Simulation summary

formula  case  method  remark  result
molecular H$_{2}$ interstitial defect in a-InGaZnO$_{4}$ cooled at a rate of 270 K ps⁻¹  averaged over sites neighbouring voids  HSE06 + transition-state theory with r2SCAN prefactors  a learned potential made the glass; not checked against measurements  log₁₀(k/s⁻¹), H$_{2}$ to M–H + hydroxyl via the lowest barrier, charge state 0, 100 °C 6.4; log₁₀(k/s⁻¹), H$_{2}$ to M–H + hydroxyl via the lowest barrier, charge state 0, 250 °C 7.9; log₁₀(k/s⁻¹), H$_{2}$ to M–H + hydroxyl via the lowest barrier, charge state 0, 400 °C 8.7
an O vacancy in amorphous In-Ga-Zn oxide (In:Ga:Zn = 1:3:2)  mean over sites  HISS + transition-state theory with r2SCAN prefactors  a learned potential made the glass; not checked against measurements; in r2SCAN it would probably ionise first at most sites; a larger cell would probably lower r2SCAN's barrier at some sites  log10 of the vacancy jump rate in Hz at 100 °C, lowest-barrier jump, charge state 0 -7.1; log10 of the vacancy jump rate in Hz at 250 °C, lowest-barrier jump, charge state 0 -1.2; log10 of the vacancy jump rate in Hz at 400 °C, lowest-barrier jump, charge state 0 2.1
a-In-Ga-Zn-O (In:Ga:Zn = 1:1:4) containing an H_i defect  averaged over sites  DD-PBE0 + transition-state theory with r2SCAN prefactors  a learned potential made the glass; not checked against measurements; only 11 of 24 sites gave a value; in r2SCAN it would probably ionise first at some sites; a larger cell would probably lower r2SCAN's barrier at most sites  order of magnitude (log10) of the per-second rate of the lowest-barrier hop from H on metal to hydroxyl at 100 °C, charge -1 -1.9; order of magnitude (log10) of the per-second rate of the lowest-barrier hop from H on metal to hydroxyl at 250 °C, charge -1 2.5; order of magnitude (log10) of the per-second rate of the lowest-barrier hop from H on metal to hydroxyl at 400 °C, charge -1 4.9
a-In-Ga-Zn-O (In:Ga:Zn = 4:1:1) containing an H_i defect  averaged over sites  HSE06 + transition-state theory with r2SCAN prefactors  a learned potential made the glass; not checked against measurements; only 5 of 28 sites gave a value; in r2SCAN it would probably ionise first at most sites; a larger cell would probably lower r2SCAN's barrier at most sites  order of magnitude (log10) of the per-second rate of the lowest-barrier hop from H on metal to hydroxyl at 100 °C, charge -1 -2.1; order of magnitude (log10) of the per-second rate of the lowest-barrier hop from H on metal to hydroxyl at 250 °C, charge -1 2.4; order of magnitude (log10) of the per-second rate of the lowest-barrier hop from H on metal to hydroxyl at 400 °C, charge -1 4.9